gas-phase proton-transfer reaction WO₂Cl₂ + HBr → WO₂BrCl + HCl by ωB97X-D3(BJ) -> W-Br bond length in the first product (bond formed by the reaction) 2.39 Å, W–Br Mayer bond order in the first product (new bond) 1.09, net atomic charge of W in the first product by Hirshfeld partitioning 0.75 e, distance between the newly bonded H and Cl atoms in the second product 1.28 Å, second-product Mayer bond order for the newly created H–Cl bond 0.99
product complex formed when WBr₅ is protonolyzed by HN(CH₃)₂ in the gas phase to W(N(CH₃)₂)Br₄ and HBr, total electron spin 1/2 by ωB97X-D3(BJ) -> W–Br distance (bond broken in the reaction) 4.52 Å, Mayer bond order for the tungsten–bromine bond that undergoes cleavage in the reaction 0.03, H–N distance (bond broken in the reaction) 2.21 Å, Mayer bond order for the hydrogen–nitrogen bond that undergoes cleavage in the reaction 0.00, tungsten–nitrogen distance for the bond that the reaction forms 1.94 Å, W-N MBO (bond formed on reaction) 1.25
gas-phase proton-transfer reaction WF₆ + HBr → WBrF₅ + HF by ωB97X-D3(BJ) -> W-Br bond length in the first product (bond formed by the reaction) 2.41 Å, W–Br Mayer bond order in the first product (new bond) 1.20, net atomic charge of W in the first product by Hirshfeld partitioning 0.89 e, distance between the newly bonded H and F atoms in the second product 0.93 Å, second-product Mayer bond order for the newly created H–F bond 0.97
transition state for the gas-phase protolysis reaction WH₂Br₃ + H₂ → WH₃Br₂ + HBr, reaction path with 2S+1 = 2 by ωB97X-D3(BJ) -> r(W–Br) for the bond being broken 2.82 Å, Mayer bond order of the scissile tungsten–bromine bond 0.39, r_H–H (bond being broken) 1.43 Å, MBO of the breaking H–H bond 0.08, length of the developing tungsten–hydrogen bond 1.73 Å, Mayer bond order (MBO) of the W–H bond being formed 0.80